First-principles data

At the BLYP level, tetragonal Cu₃Pd₅ (P4/mmm, no. 123) (+2.25% shear, axes [100] and [001]) shows a calculated band-gap energy of 0.00 eV.
In the lab, CdS (hexagonal, P63mc) shows a band gap of 2.53 eV. According to HSE06, trigonal cadmium monosulfide (P3m1, no. 156) has a calculated band-gap energy of 2.14 eV.
According to LDA, trigonal S₅SeTi₃ (P3m1, no. 156) has a calculated band-gap energy of 0.00 eV.
At the r2SCAN level, beta-dialuminium titanium pentaoxide (Cmcm, no. 63) (+1% axial strain in the [001] direction) shows a calculated band-gap energy of 3.48 eV.
At the HSE06 level, monoclinic CoMnS₃ (P2₁/m, no. 11) shows a calculated band-gap energy of 0.00 eV.
According to HSE06, monoclinic Ga₂SSeTe (Cc, no. 9) (+3% shear, axes [010] and [001]) has a calculated band-gap energy of 2.72 eV.
At the GLLB-SC level, monoclinic Cd₃Se₃Te₂Zn₂ (Cm, no. 8) (-2.25% axial strain in the [100] direction) shows a calculated band-gap energy of 1.08 eV.
According to BLYP, tetragonal B₂Fe₂Ni (P4/mbm, no. 127) has a calculated band-gap energy of 0.00 eV.